DFT results

When Sr2Pd4AuSb3 (P-4m2) is calculated with DFT-r2SCAN, the mean atomic volume is 23 Å3/atom.
We ran r2SCAN+U on K2CeGe2O6 (C2/m) and found that its mean atomic volume is 16 Å3/atom.